{"compound": "CH2NH adsorbed on Mo(111)", "method": "r2SCAN+rVV10//rev-vdW-DF2", "remark": "the same calculation in rev-vdW-DF2 missed its lab check on binding energies", "harmonic ΔG_ads at 200 °C, 10 Pa [eV]": -1.33, "harmonic ΔG_ads at 300 °C, 10 Pa [eV]": -1.06, "harmonic ΔG_ads at 400 °C, 10 Pa [eV]": -0.80}
{"compound": "SiF2 on the (111) surface of iridium", "method": "optB88-vdW//rev-vdW-DF2", "remark": "the same calculation in rev-vdW-DF2 missed its lab check on binding energies", "harmonic ΔG_ads at 200 °C, 10 Pa [eV]": -1.80, "harmonic ΔG_ads at 300 °C, 10 Pa [eV]": -1.55, "harmonic ΔG_ads at 400 °C, 10 Pa [eV]": -1.29}
{"compound": "SiI4(ads) on the mixed Mo–Si termination of tetragonal MoSi2(110)", "method": "optB88-vdW//rev-vdW-DF2", "remark": "the same calculation in rev-vdW-DF2 missed its lab check on binding energies", "harmonic ΔG_ads at 200 °C, 10 Pa [eV]": -1.90, "harmonic ΔG_ads at 300 °C, 10 Pa [eV]": -1.63, "harmonic ΔG_ads at 400 °C, 10 Pa [eV]": -1.37}
{"compound": "SiI3CH3 adsorbed on Si-terminated HfSi(210) (axes b < c < a)", "method": "r2SCAN+rVV10//rev-vdW-DF2", "remark": "the same calculation in rev-vdW-DF2 missed its lab check on binding energies; an adsorbate has partly split; some starts fell apart, so it may be short-lived", "harmonic ΔG_ads at 200 °C, 10 Pa [eV]": -1.04, "harmonic ΔG_ads at 300 °C, 10 Pa [eV]": -0.77, "harmonic ΔG_ads at 400 °C, 10 Pa [eV]": -0.51}